DFT-r2SCAN run on La6In2Sb [P-62m] finished: nearest neighbours (La–In) = 3.29 Å, nearest neighbours (La–Sb) = 3.30 Å
DFT-r2SCAN run on Al1 Au2 Ga1 Sr1 [P4/nmm] finished: elastic constant (C11) = 128 GPa, elastic constant (C12) = 36.7 GPa, elastic constant (C13) = 69.0 GPa, elastic constant (C33) = 116 GPa, elastic constant (C44) = 35.0 GPa, elastic constant (C66) = 20.5 GPa